Crystal; Symmetry; Case; Theory; Remark; Result
zinc-blende GaP; F-43m; N on P's site next to a vacancy of Ga, charge -3, C3v symmetry, local vibrational mode: the 2nd highest of 2, in a phonon gap; r²SCAN; its lab check passed, but had no case like this; isotopic shift in harmonic frequency on replacing the defect's ¹⁴N with ¹⁵N -2.5 1/cm
zircon-type HfSiO4; -; B(Si)-v(O) associate, charge +1, Cs symmetry, local vibrational mode: the highest of 3; r²SCAN; its lab check passed, but had no case like this; "¹¹B→¹⁰B isotope shift of the harmonic frequency for the defect's B atom 42.4 1/cm; harmonic wavenumber shift Δν for ¹⁸O-for-¹⁶O substitution at one oxygen atom 1.39 Å from the defect's boron -7.8 1/cm"
2H-WS2; No. 194; v(W)-H(i) associate, 2H polytype, at the measured lattice, charge -2, Cs symmetry, local vibrational mode: the highest of 3, mainly a stretch of S-H; r²SCAN; -; "H→D isotope shift of the defect's harmonic vibrational frequency -724.2 1/cm; ratio of harmonic wavenumbers before and after replacing the H atom in the defect with deuterium 1.394; vibrational isotope shift Δν in the harmonic approximation with one S lying 1.35 Å from the defect's H changed from ³²S to ³⁴S -2.2 1/cm"
C; Fd-3m; interstitial C next to interstitial H, charge 0, Cs symmetry, local vibrational mode: the 6th highest of 7, an asymmetric C-C-C stretch; r²SCAN; -; ¹²C→¹³C isotope shift of the harmonic frequency for the defect's C atom -26.8 1/cm